Simulation summary

According to rev-vdW-DF2, W_Ta (site 3 of 3) in Ta5V2C7 in R-3m, no. 166 (20% W doping) has a density of states within about 0.4 eV of the Fermi level of 0.439 states/eV per atom.